Simulation summary

Calculations on Li2B12H12 (#14) with DFT-r2SCAN yield a calculated least direct gap of 6.10 eV.
With DFT-HSE06, we obtain for Li2UNbO6 (#14) a calculated least direct gap of 3.28 eV.
With r2SCAN+U, we obtain for CuPdF4 (#14) a calculated least direct gap of 0.89 eV.
Calculations on Rb2LiMoF6 (#225) with DFT-HSE06 yield a calculated least direct gap of 4.57 eV.
Calculations on Ba2Pt(OH)8 (Pbca) with DFT-HSE06 yield a calculated least direct gap of 4.40 eV, a calculated band gap with spin-orbit coupling of 4.37 eV and a calculated least direct gap with spin-orbit coupling of 4.37 eV.
With DFT-HSE06, we obtain for Ta2Ni3Se8 (#55) a calculated least direct gap of 1.07 eV, a calculated band gap with spin-orbit coupling of 0.86 eV and a calculated least direct gap with spin-orbit coupling of 1.03 eV.
With DFT-HSE06, we obtain for V4O7F5 (P1) a calculated least direct gap of 2.71 eV.
Calculations on NaPb2YBr8 (#10) with DFT-HSE06 yield a calculated least direct gap of 4.04 eV, a calculated band gap with spin-orbit coupling of 3.32 eV and a calculated least direct gap with spin-orbit coupling of 3.32 eV.